Computed values

Li2BiNbO6 (Amm2) (+1.5% uniaxial strain along [010]) was studied in PET-OMat-S (machine-learned potential), where its volume per atom equals 16 A^3/atom.

Within r2SCAN+rVV10, orthorhombic HfNb2N3 (No. 71) (on the lattice of HfZr2N3) is found to have a DOS near E_F (about ±0.2 eV) of 0.311 states/eV per atom.